Simulation summary

When BiCl6KSn (P4_2nm, tetragonal) is calculated with r²SCAN+rVV10, the volume is 32.3 Å³ per atom.
When Ba6RhZn2 (P2_1/c, monoclinic) is calculated with DFT-r2SCAN, the volume is 45.0 Å³ per atom.
When PtRh5Te8 (F-43m, cubic) is calculated with DFT-r2SCAN, the volume is 23.9 Å³ per atom.
When Al12Pt7Y2 (P-6, hexagonal) is calculated with DFT-r2SCAN, the volume is 16.7 Å³ per atom.